DFT results

Task: estimate the GGA-PBE result for Li₂ZnGe in P6₃/mmc.
Answer: computed energy band gap 0.00 eV